Computed values

Compound, Space group, System, Functional, Result
MnCoPd2(110) surface, "Pmmm, #47", thickness t = 6.7 Å, PET-OMat-S (machine-learned potential), surface energy σ 1.5 J m⁻²
K2PtCl6-type Rb2TeCl6(111) surface, -, thickness t = 6.1 Å, HSE06@PBE, electron affinity χ 3.1 eV
ordered ZnS0.5Te0.5(11-20) surface, "P3m1, #156", thickness t = 6.1 Å, DFT-PBEsol, average distance from each atom to its closest neighbor 2.350 Å; separation of the film's two opposite outermost atomic planes 4.684 Å; closest atom–atom distance 2.244 Å
Cu2WP2Cl2, "Fmm2, #42", "sheet, 3 ML", SevenNet-0+D3(BJ) (machine-learned potential), energy of cleavage 0.5 J m⁻²